First-principles data

crystal; space group; system; method; remark; result
germanium (Ge); #227; substitutional Co on the Ge site at the 90° Shockley partial dislocation, Burgers vector 1/6⟨112⟩, line along ⟨110⟩, glide plane (111), core structure: glide set, with the double-period reconstruction, one defect per 16.1 Å of line; HSE06 on r²SCAN geometries; "the same calculation in r2SCAN missed its lab check in Si; an electronic state is unsure"; "defect–dislocation interaction energy at EF = Eg/2 above the VBM, attraction counted as positive, charge -1 at the core and -2 in bulk 0.80 eV; binding energy to the dislocation in charge state -1 (positive = attractive) 0.94 eV; binding energy to the dislocation in charge state -2 (positive = attractive) 0.51 eV"
gallium arsenide (GaAs); #216; Ga-site Mg at a perfect 60° dislocation with Ga core, Burgers vector 1/2⟨110⟩, line along ⟨110⟩, glide plane (111), core structure: glide set, with a 5/7 ring and a single period, one defect per 16.0 Å of line; DFT (r2SCAN); "this method missed its lab check in Si; includes the potential of a charged line, which depends on the cell"; "binding energy to the dislocation (positive = attractive) at a Fermi level 0.16 eV above the VBM 0.68 eV; binding energy to the dislocation (positive = attractive) at a Fermi level 0.72 eV above the VBM 0.68 eV"
gallium nitride (GaN); #186; In_Ga at a c-type screw threading dislocation, Burgers vector b = [0001], ξ ∥ [0001], most stable core structure found, defect spacing of 10.4 Å along the dislocation line; dielectric-dependent r²SCAN hybrid on r²SCAN geometries; the same calculation in r2SCAN missed its lab check in Si; binding energy to the dislocation in charge state 0 (positive = attractive) 0.68 eV
silicon carbide (SiC); #186; substitutional B on the Si site at the C core of the basal 90° Shockley partial dislocation, 4H polytype, Burgers vector 1/3⟨1-100⟩, line along ⟨11-20⟩, glide plane (0001), core structure: glide set, with the double-period reconstruction, one defect per 12.3 Å of line; DFT (r2SCAN); this method missed its lab check in Si; "binding energy to the dislocation (positive = attractive) at a Fermi level 0.48 eV above the VBM 1.00 eV; binding energy to the dislocation (positive = attractive) at a Fermi level 2.4 eV above the VBM 0.46 eV"
silicon (Si); #227; Cr_i at the interstitial-type Frank partial, Burgers vector 1/3⟨111⟩, line along ⟨110⟩, fault plane (111), core structure: 5/7 ring, with every atom fourfold, one defect per 15.4 Å of line; HSE06 on r²SCAN geometries; the same calculation in r2SCAN missed its lab check; "binding energy to the dislocation (positive = attractive) at a Fermi level 0.19 eV above the VBM 0.49 eV; binding energy to the dislocation (positive = attractive) at a Fermi level 0.8 eV above the VBM 0.71 eV"
copper (Cu); #225; Re solute substituting for Cu at the 60° dislocation with Burgers vector 1/2⟨110⟩, b = 1/2⟨110⟩, line direction ⟨110⟩, slip plane (111), defect spacing of 7.6 Å along the line; RPBE on PBEsol geometries; the same calculation in r2SCAN missed its lab check; segregation energy to the dislocation, sign chosen so that positive means attraction 0.01 eV
molybdenum (Mo); #229; Mo-site Ag impurity at the edge dislocation (b = 1/2⟨111⟩), b = 1/2⟨111⟩, line direction ⟨112⟩, slip plane (110), defect spacing of 7.7 Å along the line; RPBE on PBEsol geometries; the same calculation in r2SCAN missed its lab check in other metals; segregation energy to the dislocation, sign chosen so that positive means attraction 1.01 eV
aluminum nitride (AlN); #186; H interstitial at the perfect 1/3⟨11-20⟩(0001) screw dislocation, Burgers vector 1/3⟨11-20⟩, line along ⟨11-20⟩, core structure: shuffle set, in the middle of a six-membered ring, one defect per 12.4 Å of line; HSE06 on r²SCAN geometries; the same calculation in r2SCAN missed its lab check in Si; "binding energy to the dislocation in charge state +1 (positive = attractive) 1.20 eV; binding energy to the dislocation in charge state -1 (positive = attractive) 0.29 eV"
Ru; P63/mmc; Nb on Ru's site at the basal ⟨a⟩ edge dislocation, Burgers vector 1/3⟨11-20⟩, line along ⟨1-100⟩, glide plane (0001), one defect per 9.3 Å of line; RPBE on PBEsol geometries; the same calculation in r2SCAN missed its lab check in other metals; segregation energy to the dislocation, sign chosen so that positive means attraction 1.09 eV
rhodium (Rh); #225; Ag solute substituting for Rh at the 60° dislocation with Burgers vector 1/2⟨110⟩, b = 1/2⟨110⟩, line direction ⟨110⟩, slip plane (111), defect spacing of 8.0 Å along the line; RPBE on PBEsol geometries; the same calculation in r2SCAN missed its lab check in other metals; segregation energy to the dislocation, sign chosen so that positive means attraction 0.51 eV
iridium (Ir); #225; Ir-site Os impurity at the edge dislocation (b = 1/2⟨110⟩), b = 1/2⟨110⟩, line direction ⟨112⟩, slip plane (111), defect spacing of 9.4 Å along the line; DFT (PBEsol); the same calculation in r2SCAN missed its lab check in other metals; segregation energy to the dislocation, sign chosen so that positive means attraction 0.04 eV
aluminum (Al); #225; Al-site Cu impurity at the edge dislocation (b = 1/2⟨110⟩), b = 1/2⟨110⟩, line direction ⟨112⟩, slip plane (111), defect spacing of 9.8 Å along the line; DFT (PBEsol); the same calculation in r2SCAN missed its lab check; segregation energy to the dislocation, sign chosen so that positive means attraction 0.22 eV
tungsten (W); #229; W-site Ir impurity at the edge dislocation (b = 1/2⟨111⟩), b = 1/2⟨111⟩, line direction ⟨112⟩, slip plane (110), defect spacing of 7.7 Å along the line; r²SCAN on PBEsol geometries; this method missed its lab check; segregation energy to the dislocation, sign chosen so that positive means attraction 1.62 eV
InP; F-43m; Si on In's site at the P core of the 30° Shockley partial, Burgers vector 1/6⟨112⟩, line along ⟨110⟩, glide plane (111), core structure: glide set, with its core atoms paired along the line, one defect per 16.7 Å of line; dielectric-dependent r²SCAN hybrid on r²SCAN geometries; "the same calculation in r2SCAN missed its lab check in Si; includes the potential of a charged line, which depends on the cell"; binding energy to the dislocation in charge state +1 (positive = attractive) 0.24 eV